Calculated properties

crystal & space group & case & functional & remark & result \\
\hline
Cu$_2$Zn$_{0.5}$Mg$_{0.5}$SiSe$_4$ & Pmn2$_1$ & random solid solution & r2SCAN & - & cell volume per atom 21.6 Å³ per atom \\
monoclinic ZrO2 & P21/c & Ga on Zr's site next to Ge on Zr's site & HSE06 & the host may rearrange around Ga_Zr–Ge_Zr(+2); shallow levels aren't counted & q$_{max}$ (most positive stable charge) 2 e \\